{"compound": "TaMo2CN2(11-20) surface", "space_group": "#187", "system": "7.2 Å film", "method": "HSE06", "remark": "doubtful: it includes the strain energy of another functional's geometry", "E_surf [J m-2]": 3.21}
{"compound": "Sc3GeTe2(001) surface", "space_group": "#70", "system": "12.0 Å film", "method": "LDA", "remark": "doubtful: it includes the strain energy of another functional's geometry", "E_surf [J m-2]": 1.51}
{"compound": "Cd3ZnSe3Te(010) surface", "space_group": "#8", "system": "6.4 Å film", "method": "HSE06", "E_surf [J m-2]": 0.26}
{"compound": "BaPd2InGe(100) surface", "space_group": "#129", "system": "4.5 Å film", "method": "PBEsol", "E_surf [J m-2]": 0.80}
{"compound": "Zr4AuGe(101) surface", "space_group": "#124", "system": "6.3 Å film", "method": "r2SCAN", "E_surf [J m-2]": 1.74}
{"compound": "YNi2CuGa4(11-20) surface", "space_group": "#166", "system": "10.1 Å film", "method": "LDA", "remark": "doubtful: it includes the strain energy of another functional's geometry", "E_surf [J m-2]": 1.45}
{"compound": "Cs5H4Br(110) surface", "space_group": "#12", "system": "13.0 Å film", "method": "PBEsol", "E_surf [J m-2]": 0.21}
{"compound": "TiNb4Ge3(101) surface", "space_group": "#140", "system": "6.7 Å film", "method": "PET-OMAD-S (machine-learned potential)", "E_surf [J m-2]": 2.02}
{"compound": "MgSnP", "space_group": "P4/nmm", "system": "(100) surface, 4.4 Å film", "method": "SevenNet-0 (machine-learned potential)", "E_surf [J m-2]": 0.40}
{"compound": "La6ZnGa5(100) surface", "space_group": "#71", "system": "7.9 Å film", "method": "PBEsol", "E_surf [J m-2]": 0.99}
{"compound": "BiMnSe3(010) surface", "space_group": "#11", "system": "3.6 Å film", "method": "HSE06", "remark": "doubtful: it includes the strain energy of another functional's geometry", "E_surf [J m-2]": 0.11}
{"compound": "RuCuAl2", "space_group": "Fm-3m", "system": "(110) surface, 8.4 Å film", "method": "PBEsol", "E_surf [J m-2]": 1.61}
{"compound": "MgPd2Sb(110) surface", "space_group": "#225", "system": "6.8 Å film", "method": "PET-MAD-S 1.6 (machine-learned potential)", "E_surf [J m-2]": 0.78}
{"compound": "InTeS2(11-20) surface", "space_group": "#166", "system": "3.8 Å film", "method": "PBEsol", "E_surf [J m-2]": 0.22}
{"compound": "ZrIr2Si(001) surface", "space_group": "#63", "system": "13.8 Å film", "method": "vdW-DF", "remark": "doubtful: it includes the strain energy of another functional's geometry", "E_surf [J m-2]": 2.84}
{"compound": "HfO2(001) surface", "space_group": "#12", "system": "8.1 Å film", "method": "HSE06", "E_surf [J m-2]": 1.42}